| Compound | Space group | System | Theory | Result |
|---|---|---|---|---|
| BiCoO(AsO<sub>4</sub>) | P-1 | - | r2SCAN+U | calculated least direct gap 3.39 eV |
| K<sub>2</sub>ThO<sub>3</sub> | C2/c | - | GGA-PBE | calculated band gap 3.72 eV |
| BaNiSi2O6 | I4/mmm | - | r2SCAN+rVV10 | calculated band gap 1.25 eV |
| U<sub>8</sub>C<sub>7</sub>As<sub>4</sub> | P2/m | temperature: 1200 | PET-OMat, by classical dynamics at 300 K | linear thermal expansion at 300 K in dynamics under a universal potential 9.7 10⁻⁶/K |
| Cs<sub>2</sub>ZnF<sub>4</sub> | Cmcm | - | r²SCAN | calculated least direct gap 5.52 eV |
| KOH·2H<sub>2</sub>O | Pmm2 | - | r²SCAN | net moment 0.00 μB per atom |
| CuNbS3 | Pnma | - | r²SCAN | net moment 0.00 μB per atom |
| Rb<sub>3</sub>NpO<sub>5</sub> | P4/mmm | - | r²SCAN | calculated band gap 1.38 eV |
| LiCoF<sub>4</sub> | P2<sub>1</sub>2<sub>1</sub>2 | - | r2SCAN+U | calculated band gap 2.36 eV |
| Cs2Pt3O4 | Fmmm | - | HSE | energy of formation -0.76 eV per atom |
| ZnAl2S4 | R3m | - | r²SCAN | energy of formation -1.08 eV per atom |
| LaCuMgSeS<sub>2</sub> | Cmcm | - | r2SCAN+rVV10 | energy of formation -1.60 eV per atom |
| Ca3CoFe8O16 | R3m | - | r²SCAN | energy of formation -1.91 eV per atom |
| Fe(OH)Cl | Cc | - | r2SCAN+U | energy of formation -1.26 eV per atom |
| ZrGeTe | I4/mmm | - | r²SCAN | energy of formation -0.83 eV per atom |
| K2SrWO5 | Imm2 | - | GGA-PBEsol | calculated least direct gap 3.46 eV |